DFT results

the aqueous oxidation of the Ge-Si bond of Ge(OH)3-SiH3 (a cluster model of SiGe) by peracetic acid with HF (3 further explicit waters, etchant at 1 mol/L, its parts already together, multistep oxidation) was studied in ωB97M-V/C-PCM//B3LYP-D4 (remark: this method missed its lab check; the vibrations don't confirm a saddle), where its Gibbs energy of the eighth transition state relative to the separated reactants (H transfer, 25 °C) equals -1.8 kJ/mol.